- NaSr2C6S2 [P3m1]: r2SCAN net magnetic moment 0.0 μB per atom
- Co2Ni13 [No. 2]: r2SCAN formation energy 0.0 eV per atom
- NiSiO4 [No. 164]: r2SCAN+U formation energy -1.9 eV per atom
- CaAgI3 [No. 148]: r2SCAN formation energy -1.2 eV per atom
- Sn2SbTe3 [No. 164]: r2SCAN formation energy -0.1 eV per atom
- Si16BC14N(-121) slab [No. 1]: r2SCAN (remark: may be polar) surface energy 3.0 J/m²
- nitrogen trifluoride [No. 147]: the Bethe-Salpeter equation for an X-ray absorption spectrum (on r2SCAN's bands) cross-section at the first peak of the F K edge by the Bethe-Salpeter equation 4.81 Mb
- Ta2V4O9 [P321]: r2SCAN+U volume 11 Å³ per atom
- Bi6TeO12 [P-1]: strained cells' stresses (r2SCAN) longitudinal modulus, as AMSET was given it 73 GPa
- Cu(BF4)F [No. 2]: r2SCAN+U+rVV10 volume 12 Å³ per atom
- NbPo3 [No. 63]: r2SCAN+rVV10 net magnetic moment 0.0 μB per atom
- ordered KCdW0.75Mo0.25Te2Cl3 [No. 146]: r2SCAN+rVV10 formation energy -1.1 eV per atom
- HfTiN2 [P4/mmm]: Eliashberg theory (on r2SCAN's linear response, with PBEsol's spin-orbit correction) Sommerfeld coefficient γ in r2SCAN, with any correction for spin-orbit coupling 7.74 mJ/(mol K²), superconducting temperature by anisotropic Eliashberg theory in r2SCAN, with any correction for spin-orbit coupling 18.1 K, electron-phonon coupling λ 1.04, superconducting temperature by isotropic Eliashberg theory in r2SCAN, with any correction for spin-orbit coupling 16.1 K, spread of the superconducting gap over the Fermi surface in r2SCAN, with any correction for spin-orbit coupling 64 %, London penetration depth without defects in r2SCAN, with any correction for spin-orbit coupling 36 nm
- Sr2PtAu(111) slab [No. 225]: r2SCAN+rVV10 surface energy 0.8 J/m²
- Ag2MgGeTe4 [Pmn21]: HSE06 theoretical least direct gap 0.93 eV
- Mg2AlVO6 [R3], temperature: 300, grain: 20: Boltzmann equation in the hybrid HSE06 mean lattice thermal conductivity at 300 K by the Boltzmann equation in HSE06 8.12 W/(m K), lattice thermal conductivity in its worst direction at 300 K by the Boltzmann equation in HSE06 7.76 W/(m K), ratio of the best direction's lattice thermal conductivity to the worst's at 300 K by the Boltzmann equation in HSE06 1.07, mean width of the phonons, as a share of their frequency, at 300 K by the Boltzmann equation in HSE06 2.17 %, share of the lattice thermal conductivity that is tunnelling between modes at 300 K by the Boltzmann equation in HSE06 7.24 %, mean lattice thermal conductivity in HSE06 at 300 K in grains of 20 nm 3.7 W/(m K)
- Ca7Si16O39 [No. 146]: r2SCAN electronic permittivity 2.27, lowest optical vibration at Γ 47 cm⁻¹, highest vibration at Γ, with the longitudinal shift 1266 cm⁻¹
- CsNa2As4 [No. 123]: r2SCAN volume 25 Å³ per atom
- CuB3P2S2(201) slab [No. 115]: r2SCAN (remark: may be polar) surface energy 1.2 J/m²
- AlWO4 [No. 12]: HSE06 formation energy -2.5 eV per atom
- CaSn4 [No. 63]: r2SCAN density 6.22 g/cm³, energy above competing phases 78 meV/atom, cohesive energy 3.28 eV/atom, states at Fermi level 0.48 per eV per atom
- ZrTeS [No. 12], temperature: 600, bands: hse06: Boltzmann transport at a constant relaxation time (r2SCAN's bands fitted to HSE06's, with spin-orbit coupling) Seebeck coefficient without doping at 600 K 84 μV/K
- Er3AsSeS [No. 44]: r2SCAN+rVV10 density 8.66 g/cm³, energy above competing phases 12 meV/atom, states at Fermi level 0.36 per eV per atom
- Sr2MgBi2 [No. 36], temperature: 300: derived from AMSET without the carriers' screening of phonons (r2SCAN's bands fitted to HSE06's, with spin-orbit coupling), and from the phonons' Boltzmann equation (r2SCAN+rVV10) peak figure of merit with holes at 600 K for the lattice scaled from 300 K 0.47